Computed values

GGA-PBEsol predicts that a (110)-cut slab of thallium bismuth telluride (Tl5BiTe4) (with a thickness of about 9 Å, orientation given in the ordered crystal's own axes) has an electron affinity of 3.68 eV.
r²SCAN gives Pb replacing In (Pb_In) in copper indium oxide (Cu6InO8) (space group Fm-3m) (1-in-4 replacement) a substitution energy of 1.92 eV.
r²SCAN gives AlGaS2Se (space group Cc) (remark: doubtful) a mean electron mass of 0.49 electron masses.
GGA-PBEsol gives the (11-20) surface of ScCuSe2 (space group P3m1) (3.9 Å film) a theoretical smallest direct gap of 1.332 eV.
GGA-PBEsol predicts that a neutral N-site vacancy (V_N) (site 1 of 3) in Al5BN3As3 (space group P3m1) (vs. pure elements, 48 atoms/cell) has a defect formation energy of 3.20 eV.
LDA gives Se replacing Br (Se_Br) in CuAs7PS7Br (space group P21/c) (1-in-4 replacement) a theoretical widest gap near the Fermi level of 1.240 eV and a theoretical gap between filled and empty levels of 0.000 eV.
rev-vdW-DF2 predicts that a (110) film of Ba2MgAu (about 8 Å thick (on the ordered crystal's own axes)) has a density of states within about 0.2 eV of the Fermi level of 1.132 states/eV per atom.
LDA predicts that the (1 0 0) facet of GeO2 (space group Pnma) (7.2 Å thin film) (remark: doubtful: it includes the strain energy of another functional's geometry) has a surface energy of 1.15 J/m².
GGA-PBEsol gives the (0 0 1) facet of PbSeO4 (space group P21/c) (7.0 Å thin film) an electron affinity of 4.27 eV.
TASK gives Li2H6PtO6 (space group P-3) a theoretical band gap of 3.44 eV.
rVV10 gives the Mg-La-Y compound Mg4LaY (space group F-43m) a density of states within about 0.4 eV of the Fermi level of 1.063 states/eV per atom.
HISS gives the (100) surface of Ga4NPAs2 (space group I-42m) (13.3 Å film) a theoretical smallest direct gap of 0.855 eV.
r²SCAN gives the (0 1 0) facet of Ni-Ag-In compound NiAgIn2 (space group Imm2) (10.8 Å thin film) a work function of 4.23 eV.
r²SCAN gives the Ti-Ru-Al compound TiRu3Al2 (space group P-3m1) a lattice constant a of 4.276 Å, a lattice constant c of 5.179 Å, a density of 8.203 g/cm³, a mean distance to the nearest neighbour of 2.584 Å and a shortest distance between two atoms of 2.581 Å.
GGA-PBEsol gives the (101) surface of TaPd5Al4 (space group P4/mmm) (11.6 Å film) a surface energy of 2.05 J/m².
r²SCAN predicts that the (1 0 1) facet of Ta-Nb-Ga compound TaNb4Ga3 (space group I4/mcm) (6.8 Å thin film) has a surface energy of 2.29 J/m².